Simulation summary

Li2PdH4 [No. 139]; r2SCAN meta-GGA; mean atomic volume 9.5 Å^3/atom